## platinum (Pt) [Fm-3m], Sb_Pt, on 1 of 27 sublattice sites
r2SCAN meta-GGA results
remark: doubtful
energy of substitution: -0.70 eV

## SnGe5SeTe5 [P1], Ga_Sn, on 1 of 4 sublattice sites
r2SCAN meta-GGA results
remark: doubtful
energy of substitution: 0.28 eV

## ZnHgSeTe [P-4m2], Au_Zn (next to 4 Se), on 1 of 8 sublattice sites
r²SCAN+D3(BJ)-ATM results
energy of substitution: 2.15 eV

## BiSr3O6 [R-3], Fe_Bi, on 1 of 4 sublattice sites
HSE06 hybrid DFT results
remark: doubtful: it includes the strain energy of another functional's geometry
energy of substitution: -2.11 eV

## VMo3S3Se5 [P3m1], Ti_Mo (site 1 of 3), on 1 of 9 sublattice sites
r²SCAN+rVV10 results
energy of substitution: -0.52 eV

## Ga6N3P2As [C222], Se_P, on 1 of 4 sublattice sites
r2SCAN meta-GGA results
energy of substitution: 0.77 eV

## Al2CuHf [P4/mmm], Ti_Hf, on 1 of 8 sublattice sites
DFT (PBEsol) results
energy of substitution: -0.01 eV

## Ir4FeY2P3 [C222], Ru_Ir (site 2 of 3), on 1 of 12 sublattice sites
r2SCAN meta-GGA results
energy of substitution: -0.28 eV

## Ag2Cs3Cl3Br2 [Fmmm], Te_Cl (next to 6 Cs), on 1 of 9 sublattice sites
r²SCAN+rVV10 results
energy of substitution: 3.38 eV

## beta-lanthanum disulphide, O_S (site 2 of 3), on 1 of 32 sublattice sites
MACE-MPA-0 (machine-learned potential) results
energy of substitution: -1.30 eV

## B2 cobalt monoaluminide, Ru_Co, on 1 of 16 sublattice sites
HSE06 hybrid DFT results
energy of substitution: -1.21 eV

## HgCd2Mg3S6 [Cm], Au_Cd (site 2 of 2), on 1 of 6 sublattice sites
HSE06 hybrid DFT results
remark: doubtful: it includes the strain energy of another functional's geometry
energy of substitution: 2.85 eV

## NbSiSe [P4/nmm], As_Si, on 1 of 8 sublattice sites
rev-vdW-DF2 results
remark: doubtful: it includes the strain energy of another functional's geometry
energy of substitution: 0.84 eV

## Cu2HgSnTe4 [I-42m], Ca substituting for Cu, 1 in 8
HSE06 hybrid DFT results
remark: doubtful: it includes the strain energy of another functional's geometry
energy of substitution: -1.50 eV

## Ir2Ca3Si4 [C2/m], Sr_Ca (8-fold site), on 1 of 9 sublattice sites
r²SCAN+rVV10 results
energy of substitution: 0.01 eV

## V5Se4 [I4/m], Li_V (12-fold site), on 1 of 15 sublattice sites
HSE06 hybrid DFT results
energy of substitution: 1.26 eV

## WMoS2Te2 [P21/m], I substituting for S (next to 3 W), 1 in 8
rVV10 results
energy of substitution: 0.71 eV

## SnCu2SrSb2 [P-3m1], Ge_Sb, on 1 of 8 sublattice sites
HSE06 hybrid DFT results
energy of substitution: 0.88 eV

## SnAg2BeSe4 [I-42m], Cu_Be, on 1 of 4 sublattice sites
HSE06 hybrid DFT results
remark: doubtful: it includes the strain energy of another functional's geometry
energy of substitution: 1.56 eV

## BiSc4Te2Se [P2/m], I_Se, on 1 of 4 sublattice sites
HSE06 hybrid DFT results
energy of substitution: 2.09 eV

## GaAgV [P4/nmm], Ta_V, on 1 of 8 sublattice sites
DFT-LDA results
remark: doubtful: it includes the strain energy of another functional's geometry
energy of substitution: 0.52 eV

## Al2W3Zr3C4 [P-3m1], Hf_W (6-fold site), on 1 of 12 sublattice sites
DFT (PBEsol) results
remark: doubtful
energy of substitution: -2.05 eV

## IrAg2Zn5 [C2/m], Fe substituting for Ir, 1 in 4
HSE06 hybrid DFT results
energy of substitution: 1.09 eV

## PtAg3 [Pm-3m], Bi substituting for Pt, 1 in 8
r2SCAN meta-GGA results
energy of substitution: 0.40 eV